| Compound | System | Method | Remark | Result |
|---|---|---|---|---|
| a-SiO₂ (4.1 OH/nm²) | reaction [C6H5O3P]H* + Ru(EtCp)2 → [C6H5O3P]Ru(EtCp)* + EtCpH (Ru(EtCp)2 = bis(ethylcyclopentadienyl)ruthenium) at a full inhibitor layer of phenylphosphonic acid (bound by PhPO3H2 + OH* → PC6H6O3* + H2O; 3.4 per nm²), less one molecule per cell,, 1.45 nm² surface unit cell | r2SCAN+rVV10 | an unconfirmed saddle; one patch of a glass that a learned potential made; the slab has a lower form | transition-state H–C distance (reacting atoms) 1.44 Å; transition-state Ru–O distance (reacting atoms) 2.18 Å; transition-state O–H distance (reacting atoms) 1.19 Å; shortest reacting Ru–C distance at the TS (of 5) 2.14 Å; reacting ruthenium–carbon distance at the transition state, longest of 5 3.09 Å |
| amorphous HfO2 with 6.7 OH per nm² | reaction [C6H5N]H* + ZnEt2 → [C6H5N]ZnEt* + C2H6 (ZnEt2 = diethylzinc) at a full inhibitor layer of aniline (bound by aniline + OH* → C6H6N* + H2O; 4.2 per nm²), 1.19 nm² cell | r2SCAN+rVV10 | one patch of a glass that a learned potential made | transition-state H–C distance (reacting atoms) 1.39 Å; transition-state Zn–N distance (reacting atoms) 2.78 Å; transition-state N–H distance (reacting atoms) 1.44 Å; transition-state Zn–C distance (reacting atoms) 2.08 Å |